Computed values

When the band of the umbrella of CH3 bonded to C (mixed with the wag of CH2 bonded to C and N; one mode per cell) at the reacting site after the step Si-H* + Hf(NEtMe)4 → Si-NEtMe* + HfH(NEtMe)3 on Si(100)-(2×1):H with one H bonded to each Si of every dimer (1.2 nm² cell) is calculated with rev-vdW-DF2 (remark: not checked against measurements; the product may have lower forms), the out-of-plane IR intensity per cell is 9.3 km/mol.
We ran GGA-PBEsol on the band of the symmetric C-H stretch of CH3 bonded to Si (one mode per cell) at the reacting site after the step O-H* + SiMe2(NMe2)2 → O-SiMe(NMe2)2* + CH4 on α-cristobalite SiO2(101) with 4.9 single silanols per nm² (1.6 nm² cell) (remark: not checked against measurements; the product may have lower forms; rough, from few k-points) and found that its total in-plane IR intensity per cell (both components added) is 1.0 km/mol.